Computed values

CH$_3$O* → CH$_3$* + O* on Ir(100); optB88-vdW//rev-vdW-DF2 (remark: not checked against measurements); reaction energy (each species adsorbed separately) -0.12 eV
wurtzite AlN [P63mc], C on Al's site, net spin 0 μB at charge -1 and 1 μB at charge -2, in a metastable form at charge -1; r2SCAN (remark: it has rearranged away from the named sites; one charge is never the lowest (negative U); other motions may carry the capture; one vibration describes it poorly; from an extrapolated curve; such barriers missed their lab check, and real ones can be far lower); Marcus capture barrier (hole capture at charge -2) 0.81 eV
4H-carborundum [P6$_3$mc], boron–germanium complex (B$_{\mathrm{C}}$–Ge$_{\mathrm{Si}}$), 4H polytype, charge +1, spin 1, on the hexagonal site of Si and the quasi-cubic site of C, about C1 symmetry, nucleus: Si with 3 C at 1.87 to 1.88 Å and 1 B at 2.00 Å, 2.0 Å from the atom with the most spin; HSE06 (remark: the ground state is unsure); net spin on the atom (in its Voronoi cell) 0.082 electrons; net p spin on the atom (in its PAW sphere) 0.043 electrons; net d spin on the atom (in its PAW sphere) 0.019 electrons
borophosphosilicate glass (BPSG) with 3 B and 2 P atoms per 14 Si atoms (Si$_{28}$B$_6$P$_4$O$_{75}$ cell), reaction P=O + H2 → P(H)-OH of one molecule with one P=O bond, one 1.45-Å P=O bond, selected as giving a low product energy, whose attacked P carries 4 O and whose double-bonded O carries 1 P; r²SCAN on r²SCAN+rVV10 geometries (remark: barely checked against measurements; the glass is a bond-switching model; other bonds change too; probably about 0.2 eV too low, to judge by coupled cluster on molecules); transition-state energy (relative to the free gas and the empty glass) 2.16 eV; activation barrier (from the molecule's lowest state beside the bond) 1.72 eV
non-crystalline HfO$_2$ layer over a non-crystalline SiO$_2$ underlayer, Si atom (bonded to 1 H at 1.47 Å and 3 O at 1.60 to 1.64 Å; bonded to the added H; 1.3 Å into the amorphous SiO2 from the interface) at an O vacancy with added 2 H (charge 0; 0.6 Å into the amorphous HfO2 from the interface) in a stack; PBEsol ΔSCF on HSE06 geometries (remark: atoms' shifts narrowly missed their lab check; one small model of the interface; includes a wider rearrangement of the stack; the frozen core made Si's shifts 12% too large in test molecules); core-level Si 2p binding-energy shift (relative to the mean line inside the amorphous SiO2 without the defect) -0.27 eV; initial-state part of the Si 2p shift (relative to the mean line inside the amorphous SiO2 without the defect) 0.16 eV; final-state (screening) part of the Si 2p shift (relative to the mean line inside the amorphous SiO2 without the defect) -0.43 eV
cubic lanthanum sesquioxide, argon at an interstitial site, under the most favourable growth conditions for the dopant, Δμ_Ar = 0 eV relative to the elemental phase; r²SCAN with HSE06 band edges (remark: a lower state may be missing; not checked against measurements); formation energy with Fermi level at valence band top (charge +1) 2.53 eV; formation energy with Fermi level at valence band top (charge 0) 2.82 eV; formation energy with Fermi level at valence band top (charge -1) 7.28 eV; formation energy with Fermi level at valence band top (charge -2) 12.65 eV; formation energy with Fermi level in mid gap 2.82 eV
gas-phase oxidative addition of Si$_2$H$_6$ to the Ir amidinate Ir(Me-amd)(CO)$_2$ to give Ir(Me-amd)(SiH$_3$)$_2$(CO)$_2$, Me-amd: N,N'-dimethylacetamidinate; transition-state theory with Eckart tunneling on r²SCAN-D4//ωB97X-D3(BJ) (remark: the same calculation in ωB97M-V missed its lab check on rates; may be far slower at low pressure); log10 of the rate constant in cm³ molecule⁻¹ s⁻¹ (100 °C, high-pressure limit) -20.7; log10 of the rate constant in cm³ molecule⁻¹ s⁻¹ (200 °C, high-pressure limit) -19.5; log10 of the rate constant in cm³ molecule⁻¹ s⁻¹ (300 °C, high-pressure limit) -18.7; log10 of the rate constant in cm³ molecule⁻¹ s⁻¹ (400 °C, high-pressure limit) -18.1
a-InGaZnO$_4$ functionalized with OH at 6.9 groups/nm², N atom (bonded to 2 C and Hf, and to Ga of the surface) of intact adsorbed Hf(NEtMe)4, at a coverage of 0.43/nm²; r²SCAN ΔSCF on r²SCAN+rVV10 geometries (remark: not checked against measurements; one small patch, and a learned potential made the glass; the surface is metastable, as it has a lower form; at best metastable, as a reacted form is lower); core-level N 1s binding-energy shift (relative to N bonded to 2 C and Hf in gaseous Hf(NEtMe)4) 0.51 eV; initial-state part of the N 1s shift (relative to N bonded to 2 C and Hf in gaseous Hf(NEtMe)4) 1.34 eV; final-state (screening) part of the N 1s shift (relative to N bonded to 2 C and Hf in gaseous Hf(NEtMe)4) -0.83 eV
corundum-type gallium sesquioxide, substitutional rhenium impurity at the gallium site, chemical potentials referenced to the elemental phases; r²SCAN with HSE06 band edges (remark: not checked against measurements); formation energy with Fermi level in mid gap 1.89 eV; most stable charge with Fermi level in mid gap 1 e
α-Ga$_2$O$_3$ (R-3c) doped with H on 1.04% of the O sites (6.5×10²⁰ cm⁻³), periodic dopants in the neutral charge state, lattice vectors of the r2SCAN-relaxed undoped host, spin-orbit effects omitted; TASK on r²SCAN geometries (remark: not checked against measurements; the Fermi level is uncertain); Fermi level above the conduction band edge 0.737 eV
α-cristobalite SiO$_2$(101) with a single-silanol density of 4.9 nm⁻², band of the bend of OH bonded to Si (mixed with the bend of OH bonded to Ge; the higher in wavenumber of 2 such; one mode per cell) at the reacting site before the step Ge-O-H* + HfCl4 → Ge-O-HfCl3* + HCl (earlier: GeCl4 binds at O-H and loses Cl as HCl, then H2O replaces the grafted group's Cl with OH, releasing HCl (three times)), lateral cell size 1.6 nm²; PBEsol (remark: not checked against measurements; rough, from few k-points); infrared intensity (per cell, summed over both in-plane directions) 2.1 km/mol
Y$_2$O$_3$ glass, reaction Y-O + H2 → Y-H + H-O of one molecule with one Y-O bond, low-product bond of 2.28 Å, the attacked Y in 6-fold O coordination, the leaving O in 4-fold Y coordination at 89°, 100° and 134° to the bond; PBE0-D3(BJ) on r²SCAN+rVV10 geometries (remark: the same calculation in r2SCAN+rVV10 missed its lab check on reaction energies; a learned potential made the glass; other bonds change too; the search is unsure in glasses with a metal; the attacked bond doesn't fully break); reaction energy (from the free gas and the empty glass, negative if favourable) -0.27 eV
non-crystalline In-Ga oxide of metal composition In:Ga = 2:1, O atom (neighbours In at 2.11 Å (which has 6 O), In at 2.13 Å (5 O), In at 2.23 Å (5 O), In at 2.25 Å (6 O)), quenched sample no. 5, free of defects; LAK ΔSCF on r²SCAN geometries (remark: not checked against measurements; a learned potential made the glass); core-level O 1s binding-energy shift (relative to its element's mean in the defect-free film) -0.02 eV
polar o-Hf$_{0.5}$Zr$_{0.5}$O$_2$ with 3.12% of the cations replaced by Be and 1.56% of the O sites left vacant as compensation, film constrained in plane to the (001) net of the polar phase, biaxially strained by -2%, own lowest-energy orientation, alloy modeled by one Zr$_{16}$Hf$_{15}$BeO$_{63}$ SQS; LDA (remark: not checked against measurements); shortest edge of the pseudocubic cell 4.895 Å; middle edge of the pseudocubic cell 5.087 Å; longest edge of the pseudocubic cell 5.216 Å
[Sr(C$_2$H$_7$O$_7$P$_2$)(H$_2$O)$_7$]⁺ cation in water, capped square antiprismatic, singlet, ligand bound by 2 phosphoryl O, protonated at alcohol O and phosphoryl O ×3; ligand, in any protonation state: 1-hydroxyethane-1,1-diphosphonate; ωB97M-V/SMD//B3LYP-D4 with no outer waters; HOMO energy -10.187 eV; LUMO energy (may be a diffuse state) 0.359 eV; continuum solvation energy -427.7 kJ/mol; dipole moment (about the center of mass) 19.85 D
gaseous RuS2, name: ruthenium disulfide; binary-encounter-Bethe (BEB) theory on G0W0 levels//ωB97X-D3(BJ) (remark: not checked against measurements; a ground state's spin is unsure); electron-impact ionization rate coefficient (Maxwellian electrons, kT = 2 eV) 7.6e-16 m³/s; electron-impact ionization rate coefficient (Maxwellian electrons, kT = 3 eV) 5.1e-15 m³/s; electron-impact ionization rate coefficient (Maxwellian electrons, kT = 5 eV) 2.7e-14 m³/s; electron-impact ionization rate coefficient (Maxwellian electrons, kT = 10 eV) 1.2e-13 m³/s
α-Al$_2$O$_3$(0001) after hydroxylation, with 5.1 OH/nm² in terminal and 5.1 OH/nm² in bridging positions, surface Al atom (bonded to 3 O, and to Cl of the adsorbate; 1.7 Å below the adsorbate-free surface's top heavy atom) beside reacted BCl3 (split into BCl2 (on O) and Cl (on Al)), at a coverage of 0.73/nm²; r²SCAN ΔSCF on r²SCAN+rVV10 geometries (remark: its lab check passed, but had no case like this; other products may be lower); core-level Al 2p3/2 binding-energy shift (relative to the substrate's own line) -0.01 eV; initial-state part of the Al 2p3/2 shift (relative to the substrate's own line) -0.26 eV; final-state (screening) part of the Al 2p3/2 shift (relative to the substrate's own line) 0.25 eV
sinoite (disilicon dinitride oxide), fluorine–phosphorus complex (F$_{\mathrm{O}}$–P$_{\mathrm{Si}}$), lowest-energy structure taken separately for each charge; HSE06 (remark: not checked against measurements); transition level above the valence band top at a hydrostatic volume change of -1.5% (0/-2) 5.310 eV; transition level above the valence band top at a hydrostatic volume change of +1.5% (0/-2) 5.171 eV; transition level above the valence band top at -2% biaxial strain in the (001) plane (0/-2) 5.344 eV; transition level above the valence band top at +2% biaxial strain in the (001) plane (0/-2) 5.163 eV; transition level above the valence band top at -1% strain under uniaxial stress along [100] (0/-2) 5.263 eV; transition level above the valence band top at +1% strain under uniaxial stress along [100] (0/-2) 5.210 eV
wet-etch step in which HF, with H$_3$O⁺ present, breaks the Si-Si bond of SiH(OH)-Si on an edge of a ten-atom silicon cluster terminated by H (cluster model of the (100) Si face), in aqueous solution, explicit solvation by 3 extra waters, 1 molar etchant in preassociated form, associative channel, distinct from the lowest channel identified; r²SCAN-D4/SMD//B3LYP-D4 (remark: this method missed its lab check); Gibbs energy barrier at 25 °C (largest rise from the reactants or any minimum reached first) 106.7 kJ/mol
non-crystalline Ga-Zn oxide of metal composition Ga:Zn = 5:1, O atom (bonded to 2 Ga and 1 Zn; to 3 Ga and 1 Zn without the defect; 2.87 Å from the defect) at an O vacancy holding two H (charge +2; as one H on metal and a hydroxyl; the missing O was bonded to 3 Ga; nearest metals Ga at 1.6 Å, Ga at 2.6 Å, Ga at 3.0 Å, Ga at 3.3 Å and Ga at 3.3 Å); LAK on r²SCAN geometries (remark: such values missed their lab check; a learned potential made the glass); quadrupole coupling C_Q of ¹⁷O 4.37 MHz
hydroxylated monoclinic ZrO$_2$(-111) surface (4.5 bridging OH/nm²), Si atom (bonded to C and 2 Cl, and to 2 O of the surface) of intact adsorbed Si(nPr)Cl3, at a coverage of 0.75/nm²; r²SCAN ΔSCF on r²SCAN+rVV10 geometries (remark: not checked against measurements; partly dissociated, with a bond stretched by over 18%; at best metastable, as a reacted form is lower; a bond of the surface opens); core-level Si 2p3/2 binding-energy shift (relative to Si bonded to C and 3 Cl in gaseous Si(nPr)Cl3) -1.86 eV; initial-state part of the Si 2p3/2 shift (relative to Si bonded to C and 3 Cl in gaseous Si(nPr)Cl3) -0.54 eV; final-state (screening) part of the Si 2p3/2 shift (relative to Si bonded to C and 3 Cl in gaseous Si(nPr)Cl3) -1.32 eV
gas-phase ion-pair formation e⁻ + AsMe2(OSiMe3) → AsMe(OSiMe3)⁺ + CH3⁻ + e⁻; r²SCAN-D4//ωB97X-D3(BJ) (remark: not checked against measurements); thermochemical threshold energy at 0 K 9.76 eV
amorphous indium gallium zinc oxide with an atomic ratio of In:Ga:Zn = 1:3:6, O atom (bonded to 1 Ga and 3 Zn; 2.96 Å from the defect) at interstitial H (charge -1; as H on metal; nearest metals Zn at 1.7 Å, Zn at 1.7 Å, Zn at 3.1 Å, Zn at 3.1 Å and Zn at 3.3 Å); r2SCAN (remark: such values missed their lab check; a learned potential made the glass; usually not the lowest form at this charge; the sign means little, as η is near 1); quadrupole coupling C_Q of ¹⁷O -2.13 MHz; field-gradient asymmetry η 0.93
fluorinated anatase TiO2(101), with 5.2 terminal F and 5.2 bridging F per nm², after adsorbing 0.9 HF per nm², 1.16 nm² cell; r²SCAN+rVV10 (remark: from a provisional projection); mean H-F ICOHP (added H bonded to 1 F) -9.40 eV; mean H-F bond order ICOBI (added H bonded to 1 F) 0.70
Ni$_2$Al$_3$ [P-3m1], platinum diffusing by the vacancy mechanism, Al-site species + V_Al pair, chemical-potential range cut off by elemental precipitation or spontaneous vacancies, stability against other compounds not imposed; optB86b-vdW on r²SCAN geometries (remark: the same calculation in r2SCAN missed its lab check; an upper bound; diffusion in real samples may be far faster); activation energy of diffusion with equilibrium vacancies (Ni-rich) 2.82 eV; activation energy of diffusion with equilibrium vacancies (Al-rich) 3.85 eV
bare Mo(110) surface, band of the antisymmetric Mo-N stretch of N bonded to two C and two Mo (mixed with the skeletal bend at N bonded to two C and two Mo; one mode per cell) at the reacting site before the step NMe2* → NMe* + CH3* (earlier: NMe2 is adsorbed alone), lateral cell size 1.1 nm²; rev-vdW-DF2 (remark: not checked against measurements); infrared intensity (per cell, field normal to the surface) 0.0 km/mol
dinickel silicide [Pnma], freestanding 0.37-nm-thick (010)-oriented thin film, number of atomic layers N = 2; RPBE on rescaled r²SCAN geometries; density of states at the Fermi level 1.06 states/(eV atom)
amorphous indium gallium zinc oxide with an atomic ratio of In:Ga:Zn = 3:2:1, In atom (bonded to 6 O; 3.51 Å from the defect) at an O vacancy holding one H (charge +1; as H on metal; the missing O was bonded to 1 Ga and 3 Zn; nearest metals Ga at 1.8 Å, Zn at 2.1 Å, Zn at 2.4 Å, Zn at 2.5 Å and In at 3.2 Å); HSE06 on r²SCAN geometries (remark: such values missed their lab check, which had only other elements; a learned potential made the glass); quadrupole coupling C_Q of ¹¹⁵In 190 MHz
bare Cu(100) surface, band of the antisymmetric Si-C stretch of CH3 bonded to Si (mixed with the rock of CH3 bonded to Si; 2 modes per cell) at the reacting site after the step SiMe3(NMe2) → SiMe3* + NMe2*, lateral cell size 1.0 nm²; PBEsol (remark: not checked against measurements; the product may have lower forms); infrared intensity (per cell, field normal to the surface) 0.0 km/mol
near-interface O vacancy in GeO$_2$/Ge(001), 1.9 Å into the amorphous GeO2 from interface 1, total charge 0, reaction: Ge-Ge + H2O → Ge-OH + H-Ge; HSE06 (remark: one path at one site in one model; may include a change elsewhere in the stack; more than one step, with one saddle converged; not checked against measurements); energy of the transition state relative to the neutral site alone and H2O in the gas 1.61 eV
cubic BAs [F-43m], interstitial Au, with the pure elements as reservoirs; rev-vdW-DF2 with HSE06 band edges (remark: a lower state may be missing; not checked against measurements); formation energy with Fermi level in mid gap 7.35 eV; most stable charge with Fermi level in mid gap 1 e
gas-phase electron-impact dissociative ionization e + HfCl$_4$(AsH$_3$) → HfCl$_4$⁺ + AsH$_3$ + 2e; CCSD(T)//ωB97X-D3(BJ) (remark: not checked against measurements); thermochemical threshold energy at 0 K 11.78 eV